First-principles data

| crystal | system | method | remark | result |
|---|---|---|---|---|
| product complex of the gas-phase protolysis Ru(CH3)Cp(CO)2 + CH3OH → Ru(CH3O)(CH3)(CO)2 + CpH | in the singlet electronic state | ωB97X-D3(BJ) | - | entropy at 298 K and 1 bar relative to the separated reactants -147.7 J/(mol K); total Hirshfeld charge on the first reactant's atoms 0.20 e |
| intermediate along the protonolysis pathway IrCl3(g) + N2H4(g) → Ir(NH2NH)Cl2(g) + HCl(g) | triplet, whose only reacting bonds are the old H-N and the new Ir-N | ωB97X-D3(BJ) | - | entropy at 298 K and 1 bar relative to the separated reactants -172.6 J/(mol K); Cl-H distance (additional bond between the two reactants) 1.93 Å; Cl-H Mayer bond order (additional bond between the two reactants) 0.29; total Hirshfeld charge on the first reactant's atoms -0.46 e; net spin population on the first reactant's atoms 1.95 |
| pre-reaction complex of the gas-phase insertion MoBr<sub>4</sub> + SiCl<sub>2</sub> → Mo(SiBrCl<sub>2</sub>)Br<sub>3</sub> | in the S = 1 spin state | ωB97X-D3(BJ) | - | entropy at 298 K and 1 bar relative to the separated reactants -156.4 J/(mol K); Mo-Cl distance (additional bond between the two reactants) 2.56 Å; Mo-Cl Mayer bond order (additional bond between the two reactants) 0.50; total Hirshfeld charge on the first reactant's atoms 0.05 e; net spin population on the first reactant's atoms 1.95 |
| intermediate of the gas-phase ligand exchange Sc(N(CH3)2)3 + Zn(C2H5)2 → Sc(N(CH3)2)2(C2H5) + Zn(N(CH3)2)(C2H5) | singlet, with both the reactant and the product bonds | ωB97X-D3(BJ) | - | entropy at 298 K and 1 bar relative to the separated reactants -193.5 J/(mol K); total Hirshfeld charge on the first reactant's atoms -0.06 e |
| the reactant complex of the gas-phase oxidative addition Ni(CO)3 + PH3 → NiH(PH2)(CO)3 | singlet | ωB97X-D3(BJ) (ωB97X-V for some structures) | - | entropy at 298 K and 1 bar relative to the separated reactants -144.7 J/(mol K) |
| the reactant complex of the gas-phase protolysis InCl3 + PH3 → In(PH2)Cl2 + HCl | singlet | ωB97X-D3(BJ) | - | entropy at 298 K and 1 bar relative to the separated reactants -132.6 J/(mol K); total Hirshfeld charge on the first reactant's atoms -0.34 e |
| gas-phase RhF<sub>6</sub> + In(CH<sub>3</sub>)<sub>3</sub> ligand-exchange product complex before dissociation into Rh(CH<sub>3</sub>)F<sub>5</sub> and In(CH<sub>3</sub>)<sub>2</sub>F | S = 3/2 | ωB97X-D3(BJ) | - | entropy at 298 K and 1 bar relative to the separated reactants -113.4 J/(mol K); F-In distance (shorter additional bond between the two reactants) 2.08 Å; F-In Mayer bond order (shorter additional bond between the two reactants) 0.40; F-In distance (longer additional bond between the two reactants) 2.26 Å; F-In Mayer bond order (longer additional bond between the two reactants) 0.20; total Hirshfeld charge on the first reactant's atoms -0.76 e |
| entrance-channel complex of the gas-phase Rh(CH<sub>3</sub>)F<sub>5</sub> + Al(CH<sub>3</sub>)<sub>3</sub> → Rh(CH<sub>3</sub>)<sub>2</sub>F<sub>4</sub> + Al(CH<sub>3</sub>)<sub>2</sub>F exchange reaction | S = 3/2 | ωB97X-D3(BJ) | a species has a lower, rearranged form; a species is a high-lying quartet, not what would really form | entropy at 298 K and 1 bar relative to the separated reactants -152.5 J/(mol K) |